According to PBEsol, BaCd2Sb (P4mm) (on the lattice of BaIn2Sb) has a resistivity times mean free path, ρλ (in the basal plane) of 24.35 10⁻¹⁶ Ω m² and a resistivity times mean free path, ρλ (along c) of 30.47 10⁻¹⁶ Ω m².